First-principles data

Formula; Symmetry; System; Theory; Remark; Result
tetragonal TiMo₂Al₂; P4/mbm, #127; V_Al[0], calculated in a cell of 30 atoms; PBEsol; -; density of states within about 0.4 eV of the Fermi energy 0.500 states/eV per atom
tetragonal ZrTi₂PdO; I4/mcm, #140; Cl_O, substitution level 1/6; PBEsol; -; density of states within about 0.4 eV of the Fermi energy 0.838 states/eV per atom
Hf3B2Bi; P63/mmc; -; HSE06; doubtful; density of states within about 0.4 eV of the Fermi energy 0.303 states/eV per atom
tetragonal Zr₅TaZn₄; P4/mmm, #123; V_Zr[0] (site 1 of 3), calculated in a cell of 40 atoms; r2SCAN-L; -; density of states within about 0.4 eV of the Fermi energy 0.901 states/eV per atom
Ag6ZnGa; P4/mmm; Ge substituting for Ga, 1 in 4; HSE06; -; density of states within about 0.4 eV of the Fermi energy 0.263 states/eV per atom
rhombohedral CaTiSb₂; R3m, #160; Sc_Ca, substitution level 1/7; r2SCAN; -; density of states within about 0.4 eV of the Fermi energy 0.518 states/eV per atom
tetragonal Mo₇Ag; P4/mmm, #123; Cᵢ[0], calculated in a cell of 32 atoms; HSE12s; -; density of states within about 0.4 eV of the Fermi energy 0.615 states/eV per atom
orthorhombic YSc₆N₇; Immm, #71; V_Sc[0] (site 1 of 3), calculated in a cell of 28 atoms; PBEsol; -; density of states within about 0.4 eV of the Fermi energy 0.380 states/eV per atom
NbMo3; P4/mmm; Hf substituting for Nb, 1 in 8; PBEsol; -; density of states within about 0.4 eV of the Fermi energy 0.559 states/eV per atom
monoclinic Y₄SbAsSe₂; P2/m, #10; Yᵢ[0], calculated in a cell of 32 atoms; PBEsol; -; density of states within about 0.4 eV of the Fermi energy 0.419 states/eV per atom
Ti2MoC2Si; P-6m2; neutral Ti-on-Si antisite (next to 6 Mo), 48-atom cell; r2SCAN; -; density of states within about 0.4 eV of the Fermi energy 0.380 states/eV per atom
orthorhombic Ca₂Sc₂AlZn₇; Cmm2, #35; near configuration; r2SCAN+rVV10; doubtful: the average over energy may be far from the value at the Fermi level itself, and can even change the other way; density of states within about 0.4 eV of the Fermi energy 0.479 states/eV per atom
CaTi2O4; Cmcm; Te substituting for Ti, 1 in 12; PBEsol; -; density of states within about 0.4 eV of the Fermi energy 0.372 states/eV per atom
monoclinic ordered HfS₁.₂₅Te₀.₇₅; Pm, #6; V_Hf[0] (site 4 of 4), calculated in a cell of 24 atoms; rVV10; doubtful: the average over energy may be far from the value at the Fermi level itself, and can even change the other way; density of states within about 0.4 eV of the Fermi energy 0.124 states/eV per atom
monoclinic ordered YAuSi₀.₇₅Ge₀.₂₅; Cm, #8; -; r2SCAN; doubtful: the average over energy may be far from the value at the Fermi level itself, and can even change the other way; density of states within about 0.4 eV of the Fermi energy 0.367 states/eV per atom
trigonal TiCrN₂; P3̄m1, #164; Sn_Cr (site 1 of 2), substitution level 1/12; PBEsol; not the ground state; "density of states within about 0.4 eV of the Fermi energy 0.524 states/eV per atom; spin polarization near the Fermi level 30.36 %; net μ_spin per cell 26.14 μB; largest local magnetic moment (spin contribution) 2.312 μB"
monoclinic CuIn₂S₂Se₂; C2, #5; -; PBEsol; -; density of states within about 0.4 eV of the Fermi energy 0.604 states/eV per atom
CoNi3Si8; Fmmm; neutral Si-on-Ni antisite (site 1 of 2), 24-atom cell; PBEsol; -; density of states within about 0.4 eV of the Fermi energy 0.286 states/eV per atom
tetragonal Ca₂Cu₄Ga₃Si; P4̄m2, #115; Au_Cu (site 1 of 3), 25% Au-doped; HSE12s; doubtful; density of states within about 0.4 eV of the Fermi energy 0.339 states/eV per atom
AlB2-type ScB2; P6/mmm; Pb substituting for Sc, 1 in 8; r2SCAN; -; density of states within about 0.4 eV of the Fermi energy 0.299 states/eV per atom
rhombohedral SrY₄Se₅; R3̄m, #166; V_Y[0] (site 1 of 2), calculated in a cell of 30 atoms; TM; -; density of states within about 0.4 eV of the Fermi energy 0.357 states/eV per atom
Sr2Rh4InAs3; C222; -; PBEsol; -; density of states within about 0.4 eV of the Fermi energy 0.591 states/eV per atom
triclinic GaAl₂N₂As; P1, #1; V_Al[0] (next to 1 N), calculated in a cell of 24 atoms; HSE06; -; density of states within about 0.4 eV of the Fermi energy 0.115 states/eV per atom
RhIn5; I4/mcm; Pb substituting for In (10-fold site), 1 in 20; r2SCAN; doubtful; density of states within about 0.4 eV of the Fermi energy 0.378 states/eV per atom